Simulation summary

In<sub>3</sub>AlP<sub>3</sub>As [#8], -1.2% biaxial strain parallel to (010) / CHGNet 0.3.0+D3(BJ) (machine-learned potential) / V/N 24.2 Å3/atom
SrCaMgSi<sub>7</sub> [#115] / DFT (PBEsol) / V/N 19.6 Å3/atom
MgP<sub>2</sub>O<sub>6</sub> [#162] / DFT (r2SCAN) / V/N 8.6 Å3/atom
CuGaSeTe [#160] / DFT (PBEsol) / V/N 24.6 Å3/atom